First-principles data

With revPBE, we obtain for the (110) surface of zinc-blende CdTe in F-43m (9.4 Å film) (remark: doubtful: it includes the strain energy of another functional's geometry) an E_surf of 0.20 J/m2.
Calculations on zinc oxide in P4₂/mnm, No. 136 with SevenNet-l3i5 (machine-learned potential) yield a heat of formation of -1.41 eV per atom. When ZnO (hexagonal, P63mc) is measured, the formation enthalpy is -350.5 kJ/mol (298 K).
With B3LYP, we obtain for a two-dimensional (2D) nanosheet of WSeTe in R3m, No. 160 (3-layer) (remark: doubtful) an ionization potential (IP) of 3.77 eV.
Calculations on P substituting for Te (next to 3 Sb) in GeSb2Se2Te2 in R3m (1 in 8) with rev-vdW-DF2 yield a lattice parameter a of 4.114 Å, a cell length c of 39.83 Å, an average distance from the dopant site to its 3 nearest neighbors of 2.656 Å and a change in cell volume per atom of -2.539 %.
With PBE+D3(BJ), we obtain for a neutral Se antisite on the Zr site in ZrSSe in P6₃mc, No. 186 (24 atoms/cell) a D(E) averaged from about 0.4 eV below to about 0.4 eV above EF of 0.225 states/eV per atom.
Calculations on neutral interstitial Tl in thallium iodide in I4/mmm, No. 139 (+1% biaxial strain in the (001) plane, 32-atom supercell) with PBE (remark: doubtful) yield a total spin moment per cell of 0.200 μ_B and a max. atomic spin moment ms of 0.025 μ_B.
Calculations on substitutional As in hexagonal-diamond germanium (1 out of 36) with AM05 (remark: doubtful: it includes the strain energy of another functional's geometry) yield a substitution energy E_sub of 0.45 eV.
With PET-OMat-S+D3(BJ) (machine-learned potential), we obtain for neutral interstitial Se in ordered SnS₀.₅Se₁.₅ in Pm, No. 6 (24-atom cell, μi = μi(pure element)) a formation energy of 1.24 eV.
With r²SCAN, we obtain for BaZnF4 in Cmc21 a computed Eg of 5.41 eV.
With r²SCAN, we obtain for a neutral In antisite on the As site (site 1 of 4) in In₆PAs₄Sb in Pm, No. 6 (24 atoms/cell) an average outward relaxation of the first-neighbor shell around the defect of 0.123 Å and a maximum host-atom displacement Δr_max of 0.169 Å.
With PBEsol, we obtain for a B-for-Si substitution (site 1 of 2) in TaNbSi₂C₄ in P3m1, No. 156 (1 out of 8) a D(E) averaged from about 0.4 eV below to about 0.4 eV above EF of 0.344 states/eV per atom.
Calculations on WGeSi(110) in I4mm, No. 107 (d_slab = 9.3 Å) with PBE yield an average nearest-neighbor distance of 2.561 Å, a geometric slab thickness excluding atomic radii of 7.385 Å and a minimum nearest-neighbour distance of 2.509 Å.
With LDA, we obtain for L12 Fe₃Pt (remark: doubtful) a mean Fermi velocity ⟨vF⟩ of 2.720 10⁵ m/s.
With PBE, we obtain for a neutral vacancy on the Al sublattice (next to 1 As and 3 P) in ordered AlP₀.₅As₀.₅ in R3m, No. 160 (-1% biaxial strain in the (0001) plane (cubic {111}), 28-atom supercell) (remark: doubtful: the moment doesn't fit the electron count, so bands are partly filled on this k-mesh) a computed maximum gap around the Fermi energy of 1.179 eV and a computed E_gap (HOMO-LUMO) of 0.000 eV.
With PBEsol, we obtain for the (11-20) surface of ZrTaC2 in R-3m (9.6 Å film) an electron work function of 3.67 eV.
With PBEsol, we obtain for a two-dimensional (2D) nanosheet of Al₆Te₂SSe₃ an average nearest-neighbor distance of 2.444 Å, a height difference Δz between the highest and lowest atoms of 5.150 Å, a lattice parameter a of 6.580 Å, an average bond length from Te to its 3 closest atoms of 2.647 Å and an average bond length from S to its 3 closest atoms of 2.303 Å.
Calculations on ordered Ga₀.₈Al₀.₂As(100) in I-4, No. 82 (d_slab = 13.5 Å) with PBE (remark: doubtful: it includes the strain energy of another functional's geometry) yield an E_surf of 0.90 J/m2.
Calculations on InGaNAs(11-20) in P3m1, No. 156 (d_slab = 7.5 Å) with PBEsol yield a computed Eg of 0.57 eV.
With PW91, we obtain for ordered NbAs₀.₅P₀.₅(010) in Imm2, No. 44 (d_slab = 6.8 Å) a D(E) averaged from about 0.2 eV below to about 0.2 eV above EF of 0.580 states/eV per atom.
With PBE, we obtain for the (11-20) surface of Pb3CdS4 in R-3m (10.4 Å film) an average nearest-neighbor distance of 2.681 Å, a geometric slab thickness excluding atomic radii of 8.632 Å and a minimum nearest-neighbour distance of 2.450 Å.
Calculations on a Cu-for-Pt substitution in FePtNi in P3m1, No. 156 (doped with 25% copper) with RPBE yield a D(E) averaged from about 0.4 eV below to about 0.4 eV above EF of 0.921 states/eV per atom, a spin polarisation near the Fermi level of -50.18 %, a total spin moment per cell of 14.14 μ_B and a max. atomic spin moment ms of 2.742 μ_B.
With PBE, we obtain for antifluorite lithium selenide(111) in Fm-3m, No. 225 (d_slab = 13.7 Å) a computed direct band gap of 3.257 eV.
Calculations on Hf substituting for Ti (next to 6 Ta and 8 W) in TiTaW2 in P-3m1 (11.1% Hf) with RPBE yield a D(E) averaged from about 0.4 eV below to about 0.4 eV above EF of 1.004 states/eV per atom.
With HSE06@PBE, we obtain for a thin (110)-oriented layer of indium phosphide (around 13 angstroms thick, outermost phosphorus swapped out for arsenic) a computed Eg of 1.45 eV.
With rev-vdW-DF2, we obtain for Tl₄O₃ in P2₁/m, No. 11 a conduction-band effective mass of 0.27 m₀.
Calculations on Li₂PdO₂(010) in Immm, No. 71 (d_slab = 3.8 Å) with r²SCAN yield an EA of 2.18 eV.
With PET-OMat-S (machine-learned potential), we obtain for Mg3CdZn2O6 in Cm a volume of 13.0 Å3/atom.
Calculations on an I-for-Se substitution (site 2 of 2) in PtPdSe₄ in P2₁/c, No. 14 (1 out of 16) with HSE06 yield a total spin moment per cell of 0.999 μ_B and a max. atomic spin moment ms of 0.387 μ_B.
With r²SCAN, we obtain for O substituting for P in Al4PAs3 in R3m (1 in 4) (remark: doubtful: the moment doesn't fit the electron count, so bands are partly filled on this k-mesh) a total spin moment per cell of 0.781 μ_B and a max. atomic spin moment ms of 0.108 μ_B.
With PBE0@PBE, we obtain for a sheet of SnSe2 a computed Eg of 2.09 eV.
Calculations on the (11-20) surface of CdZn3S2Se2 in P3m1 (4.0 Å film) with PET-OMat-S+D3(BJ) (machine-learned potential) yield an E_surf of 0.42 J/m2.
Calculations on the (010) surface of MgZnO2 in Pmmn (4.2 Å film) with revPBE+D3(BJ) yield an ionization potential (IP) of 5.12 eV.